Simulation summary

formula, space group, method, result
ordered LaAl₀.₇₅Ga₀.₂₅, "C2/m, #12", rev-vdW-DF2, enthalpy of formation -0.45 eV atom⁻¹
Ni₄BGe, "P4/mmm, #123", HSE06, enthalpy of formation -0.12 eV atom⁻¹
MnRu5Sn6, C2/m, HSE06, mean atomic volume 19.6 Å³/atom
CaTiN₂ (calcium titanium nitride), "Pmmn, #59", r²SCAN, Hill shear modulus 59.15 GPa; Hill-averaged Young's modulus 154.1 GPa; VRH Poisson's ratio 0.303; polycrystalline longitudinal elastic wave velocity vl 7.632 km s⁻¹; transverse acoustic velocity vT in polycrystalline form 4.060 km s⁻¹